Simulation summary

When boron and yttrium co-doped AlN, rocksalt phase, at 8.33% and 8.33% of the cation sites, respectively (stress-free, one quasi-random Al40B4Y4N48 cell) is calculated with HSE06 on r2SCAN+rVV10 geometries (remark: this method missed its lab check), the theoretical E<sub>g</sub> (counting any defect levels) is 4.12 eV.
When polar orthorhombic (Pca21) ZrO2 with Si on 3.12% of the cation sites and Sn on 3.12% of the cation sites (stress-free, one quasi-random Zr30SiSnO64 cell) is calculated with DFT-PBEsol (remark: not checked against measurements), the theoretical E<sub>g</sub> (counting any defect levels) is 3.59 eV.
We ran HSE06 on r2SCAN+rVV10 geometries on polar Pca2₁ Hf<sub>0.5</sub>Zr<sub>0.5</sub>O<sub>2</sub> containing Sr on 6.25% of cation sites together with compensating O-site vacancies on 3.12% of O sites ((001) film at +2% biaxial strain, one quasi-random Hf15Zr15Sr2O62 cell, lowest unconstrained path found for polarization reversal in 32 formula units) and found that its theoretical E<sub>g</sub> (at the transition state) is 5.33 eV.
When lithium and phosphorus co-doped GaN, rocksalt phase, at 8.33% and 8.33% of the cation sites, respectively (stress-free, one quasi-random Ga40Li4P4N48 cell) is calculated with DFT (LDA) (remark: the same calculation in HSE06 missed its lab check), the theoretical E<sub>g</sub> (counting any defect levels) is 1.49 eV.
When the AbbA CbA-stacked HfSSe/GaSe heterobilayer with HfSSe on top (S-Hf-Se from the bottom) (sites lettered from the bottom, anions in capitals, strained to a common lattice) is calculated with HSE06 on r2SCAN+rVV10 geometries (remark: not checked against measurements), the theoretical E<sub>g</sub> is 1.46 eV.
When the Ruddlesden-Popper phase Ca<sub>4</sub>Zr<sub>3</sub>O<sub>10</sub> ((001) film at +2% biaxial strain, space group Pc) is calculated with DFT-PBEsol (remark: not checked against measurements; the Ruddlesden-Popper cell can't hold tilts that may lower it), the theoretical E<sub>g</sub> is 3.86 eV.
We ran HSE06 on r2SCAN+rVV10 geometries on polar orthorhombic (Pca21) HfO<sub>2</sub> with Si on 3.12% of the cation sites and Ti on 3.12% of the cation sites (stress-free, one quasi-random Hf30SiTiO64 cell, uniform polarization reversal through the tetragonal structure) (remark: the tetragonal structure is distorted) and found that its theoretical E<sub>g</sub> (at the transition state) is 4.91 eV.
We ran HSE06 on r2SCAN+rVV10 geometries on rutile-phase TiO<sub>2</sub> doped substitutionally with 1 In in place of Ti and interstitially with 1 Li per 16 formula units (lowest arrangement found, stress-free, space group P1) (remark: not checked against measurements; the rutile cell can't hold a distortion that may lower it) and found that its theoretical E<sub>g</sub> is 3.54 eV.